Task: estimate the DFT code (LDA, rigid bands) result for H|Si5|H at +1.5% strain with 12×10¹² holes per cm².
Answer: Stark contribution to the band-gap shift -47 meV, V_g -1.40 V and capacitance-equivalent thickness (CET) 1.84 nm

Task: estimate the r2SCAN result for a (111) slab of ReAl12 in #204.
Answer: work function 4.34 eV

Task: estimate the r2SCAN result for ZrSiTe in #129.
Answer: volumetric mass density 5.87 g cm⁻³, formation energy with respect to competing phases -37 meV atom⁻¹, cohesive energy 5.11 eV/atom and electronic DOS g(E_F) 0.23 per eV per atom
Measurements on it find a density of 6.309 g/cm³ (tetragonal, X-ray density from lattice parameters).

Task: estimate the PBE-D3(BJ) result for SiO2 with the STF topology at 310 K and 0.7 bar.
Answer: framework energy above the quartz analogue 10.8 kJ/mol per T

Q: What does r2SCAN+rVV10 give for ZrSnO4 in P2/c?
A: The E_form is -2.83 eV/atom.

Task: estimate the the study of a defect (r2SCAN+rVV10, against HSE06's band edges) result for a H interstitial (H_i) in Sr2PBr in #166.
Answer: formation energy of H_i⁺ at the VBM -0.23 eV and defect formation energy at mid-gap under the most favorable growth conditions 0.88 eV

Q: What does VASP (PBEsol with hybrid band edges) give for ZnTe, doped with 10^16.8 cm⁻³ P, grown at 750 °C with anion share 0.15 and 10^0 bar of hydrogen, annealed at 400 °C (remark: in holes, at the solubility limit)?
A: The log₁₀(doping limit/cm⁻³) is 18.85.

Q: What does VASP (PBEsol with hybrid band edges) give for co-doped GeSi alloy (Si fraction: 35%, In doping: 10^19.5/cm³, Sn doping: 10^20/cm³, growth conditions: 550 °C and 10^0 bar hydrogen)?
A: The log₁₀(p/cm⁻³) is 19.50, the acceptor ionization energy E_A is 0.0444 eV, the common logarithm of the compensating charge per cubic centimetre is 12.87 and the dopant supersaturation is 0.655 eV.

Q: What does VASP (PBEsol) give for 4H-SiC grown at T = 1800 °C with anion share 0.8 and doped with Al to 10^20.1 cm^-3?
A: The log₁₀(p/cm⁻³) is 19.57, the common logarithm of the compensating charge per cubic centimetre is 15.99 and the dopant supersaturation is -0.204 eV.

Q: What does our DFT code (PBE) give for the TiN/1.8 nm HfO2/0.7 nm SiO2 gate stack (cap plane: 1 Sc, O-plane vacancies: 3, contact-plane vacancies: 4)?
A: The V_th is 0.00472 V, the common logarithm of the gate leakage current per unit area is -2.62 A/cm², the effective workfunction is 4.21 eV and the interface separation work (W_sep) is 8.25 J m-2.

Task: estimate the r2SCAN+rVV10 result for AgCuBr2 in #122.
Answer: cell volume per atom 25.5 Å³/atom

Task: estimate the HSE06 result for TlGaF6 in #149.
Answer: calculated minimum direct energy gap 4.86 eV